{"compound": "amorphous Ga-Zn oxide (Ga:Zn = 5:1)", "system": "O atom (bonded to 3 Ga at 1.89 to 1.98 Å), defect-free, quenched sample 7", "method": "DFT (r2SCAN)", "remark": "such values missed their lab check; a learned potential made the glass", "quadrupole coupling C_Q of ¹⁷O [MHz]": 3.59, "field-gradient asymmetry η": 0.16}
{"compound": "amorphous Ga2O3 (a-Ga2O3)", "system": "O atom (bonded to 3 Ga at 1.78 to 2.00 Å), quenched, defect-free, sample ID 5", "method": "HSE06 on r²SCAN geometries", "remark": "such values missed their lab check; a learned potential made the glass", "quadrupole coupling C_Q of ¹⁷O [MHz]": 5.47}